DFT results

When one added water molecule (whole or as two hydroxyls) in amorphous In-Ga oxide (In:Ga = 2:1) (at a site beside a void where it rests at charge 0 as a whole molecule, with O bonded to In at 2.39 Å, Fermi level at the conduction band minimum, against water vapour) is calculated with HISS (remark: a learned potential made the glass; not checked against measurements, and a related check on crystals missed; without dispersion; one site in one model), the formation energy (charge 0) is -0.46 eV.
We ran r2SCAN+rVV10//rev-vdW-DF2 on SiI$_{3}$ adsorbed on the (010) surface of ScSi with mixed Sc/Si termination (lattice parameters c < a < b) (remark: the same calculation in rev-vdW-DF2 missed its lab check; the program warned about an electronic state; some starts fell apart, so it may be short-lived) and found that its formation energy (against HI(g), SiH4(g) and H2(g)) is -5.09 eV.